{"compound": "CO2", "space_group": "Pbcn", "method": "PBEsol+D3(BJ)", "calculated bandgap [eV]": 6.6}
{"compound": "rock salt titanium carbide", "space_group": "Fm-3m", "system": "+1% uniaxial strain along [110]", "method": "DFT-PBEsol", "calculated bandgap [eV]": 0.0}
{"compound": "Ge1 O6 Pb1 Te1", "space_group": "P-6c2", "method": "hybrid DFT (HSE06)", "calculated bandgap [eV]": 3.6}
{"compound": "Au4 Cu3 Mn2", "space_group": "C2/m", "method": "DFT (LDA)", "calculated bandgap [eV]": 0.0}